DFT results

tetragonal GeO₂(100) on tetragonal Ba₄As₂O(110) / r2SCAN+rVV10 with HSE06 band edges / VBO (GeO₂ relative to Ba₄As₂O): -4.62 eV / CBO (GeO₂ relative to Ba₄As₂O): -2.01 eV
interface between a-Sc₀.₇Zr₀.₃ON₀.₄₃ and Ge / dielectric-dependent PBE0 (remark: a learned potential made the glass; this method failed its lab check) / calculated energy gap of the insulator: 3.886 eV
cubic CsHgF₃(100) on hexagonal NaO(101̄0) / r2SCAN+rVV10 with HSE06 band edges / VBO (CsHgF₃ relative to NaO): -1.39 eV / CBO (CsHgF₃ relative to NaO): -3.03 eV
CaSi/ZnS(110) interface / r2SCAN meta-GGA / interfacial energy γ: -1.01 J m⁻²
tetragonal TeO₂(101)/hexagonal Ti(101̄0) stack, which rearranged / r2SCAN+rVV10 (remark: an idealized interface; this method failed its lab check) / inverse interface capacitance with both electronic and lattice screening: -2.1 m²/F / excess equivalent oxide thickness Δteq with ions relaxed in the field: -0.7 Å
zinc-blende AlSb(110) on hexagonal SrCuAs(101̄0) / r2SCAN+rVV10 with HSE06 band edges / VBO (AlSb relative to SrCuAs): -1.07 eV / CBO (AlSb relative to SrCuAs): -0.04 eV
zinc-blende ZnTe(100)/orthorhombic CaNb₂O₄(100) stack / r2SCAN+rVV10 / work of separation (WoS): 0.93 J m⁻² / shortest nearest-neighbor distance across the interface: 2.52 Å / interface dipole: 0.10 eV
cubic NiAl(110) on a fergusonite NdNbO₄(010) substrate / r2SCAN+rVV10 with HSE06 band edges (remark: this method failed a lab check: a barrier's change between two metals on one substrate; 4f levels left out) / n-type Schottky barrier: 0.52 eV / p-type Schottky barrier: 4.67 eV